InP (F-43m), C on In's site at the In core of the 90° Shockley partial, Burgers vector 1/6⟨112⟩, line along ⟨110⟩, glide plane (111), core structure: glide set, with the double-period reconstruction, one defect per 16.7 Å of line by r2SCAN => d_min(C–X) in bulk, X = any neighboring atom, charge state +1 1.99 Å, net charge on the carbon atom from Löwdin population analysis, for the bulk defect with total charge +1 -0.42 e